Within PET-OMat-S (machine-learned potential), ZrSb (space group P2₁3) is found to have a G_Hill of 50.12 GPa, a polycrystalline Young's modulus (Hill) of 129.1 GPa, a c11 of 195.4 GPa, a c12 of 54.29 GPa, a c44 of 39.75 GPa and a ν_H of 0.288.

Fr2NiH4 (space group I4/mmm) (on the lattice of Fr2PtH4) was studied in PET-MAD-S 1.6 (machine-learned potential), where its G_Hill equals 4.85 GPa, its polycrystalline Young's modulus (Hill) equals 12.33 GPa, its c11 equals 13.08 GPa, its c12 equals 8.19 GPa, its c13 equals 3.14 GPa and its c33 equals 27.45 GPa.

TaTiNb5Pd (space group Immm) was studied in PET-MAD-S 1.6 (machine-learned potential), where its G_Hill equals 40.61 GPa, its polycrystalline Young's modulus (Hill) equals 111.2 GPa, its ν_H equals 0.369, its aggregate compressional wave velocity V_P equals 4.540 km/s, its transverse elastic wave velocity in the polycrystal equals 2.066 km/s and its Debye temperature derived from elastic moduli equals 267.3 K.

Within SevenNet-0 (machine-learned potential), CoCr₂SnO₆ (space group R3) is found to have a G_Hill of 58.45 GPa, a polycrystalline Young's modulus (Hill) of 157.5 GPa, a c11 of 265.2 GPa, a c12 of 152.5 GPa, a c13 of 127.5 GPa and a c33 of 220.2 GPa.

Within PET-OMat-S (machine-learned potential), Cd5S4Se (space group I4/m) is found to have a G_Hill of 33.25 GPa, a polycrystalline Young's modulus (Hill) of 86.17 GPa, a c11 of 115.4 GPa, a c12 of 48.08 GPa, a c13 of 47.26 GPa and a c33 of 116.6 GPa.

Within PET-OMAD-S (machine-learned potential), Hf₂V₃Rh (space group R3̄m) is found to have a G_Hill of 43.42 GPa, a polycrystalline Young's modulus (Hill) of 119.4 GPa, a c11 of 200.6 GPa, a c12 of 141.1 GPa, a c13 of 125.9 GPa and a c33 of 247.0 GPa.

Within PET-OMat-S (machine-learned potential), MgNi₂Ga (space group Fm3̄m) is found to have a G_Hill of 35.60 GPa, a polycrystalline Young's modulus (Hill) of 97.39 GPa, a c11 of 134.5 GPa, a c12 of 117.3 GPa, a c44 of 82.00 GPa and a ν_H of 0.368.

Ti4AuHgC2 (space group P-6m2) was studied in PET-OMAD-S (machine-learned potential), where its G_Hill equals 67.96 GPa, its polycrystalline Young's modulus (Hill) equals 176.5 GPa, its c11 equals 254.6 GPa, its c12 equals 94.22 GPa, its c13 equals 88.07 GPa and its c33 equals 264.0 GPa.